DFT (r2SCAN) gives Cu on Ga's site near the interface of amorphous Al2O3 on amorphous InGaZnO4 (0.5 Å into the amorphous InGaZnO4 from interface 2, at a site bonded to 5 O, Fermi level at the VBM of amorphous InGaZnO4, against fcc Cu and α-Ga) (remark: one site in one model; not checked against measurements) an E_form(q = 0) of 3.49 eV, an E_form(q = -1) of 4.52 eV and an E_form(q = -2) of 6.74 eV.

r2SCAN+rVV10//rev-vdW-DF2 predicts that cyclo[CCCHCH(O)CHCH](ads) on Ir(100) (remark: the same calculation in rev-vdW-DF2 missed its lab check) has a formation energy taking H2O(g), CH4(g) and H2(g) as reference states of 6.53 eV.

RPBE//rev-vdW-DF2 predicts that CHOH adsorbed on CH2CHCHCH2-precovered Mo(110) with 1.8 CH2CHCHCH2 per nm² (surface cell area 1.12 nm²) (remark: the same calculation in rev-vdW-DF2 missed its lab check on clean surfaces; the layer has a lower arrangement that the search missed) has a formation energy taking CH4(g), H2O(g) and H2(g) as reference states of 1.77 eV.

optB88-vdW//rev-vdW-DF2 predicts that Ru(CH3NC(CH3)NCH2)(Me-amd)(CO)2 adsorbed on Al/Ru-terminated RuAl(110) (Me-amd: N,N'-dimethylacetamidinate) (remark: the same calculation in rev-vdW-DF2 missed its lab check) has a formation energy referenced to solid Ru and gas-phase CH4, NH3, H2O and H2 of 8.52 eV.

optB88-vdW//rev-vdW-DF2 gives Cu(CH3C(O)CHC(CH2)O)(P(CH3)3) adsorbed on Al/Cu-terminated η2-CuAl(001) (axes b < c < a) (remark: the same calculation in rev-vdW-DF2 missed its lab check; a bond is so stretched that an adsorbate may be little more than its pieces) a formation energy referenced to solid Cu and gas-phase CH4, H2O, PH3 and H2 of 2.81 eV.

hybrid DFT (HSE06) gives F_i in a-In-Ga-Zn-O (In:Ga:Zn = 2:2:1) (site where it relaxes to a fluoride ion in the -1 charge state, d(F–Zn) = 2.00 Å, d(F–In) = 2.20, 2.47 Å, E_F = E_C, μ_F = ½E(F2)) (remark: a learned potential made the glass; not checked against measurements; one site in one model; includes a lasting rearrangement of the glass) an E_form, charge state -1 of -3.12 eV.

HISS gives O_i near the m-HfO2(001)/a-SiO2 interface (depth 5.5 Å in amorphous SiO2 measured from interface 1, 1 O bonds in the +2 charge state, 2 Si bonds in the -2 charge state, E_F at VBM(m-HfO2), chemical potential from isolated O2) (remark: one site in one model; the defect moves or rebonds away from this site; not checked against measurements) an E_form(q = 0) of 1.13 eV.

r2SCAN+rVV10//rev-vdW-DF2 gives atomic O adsorbed on Ru(10-15) precovered with 1.2 dmpd per nm² (1.69 nm² cell, dmpd: 2,4-dimethylpentadienyl) (remark: the same calculation in rev-vdW-DF2 missed its lab check on clean surfaces) a formation energy referenced to gas-phase H2O and H2 of -0.83 eV.